{"compound": "SnZnO2", "space_group": "#99", "method": "HSE06@PBE", "calculated E_gap [eV]": 2.28}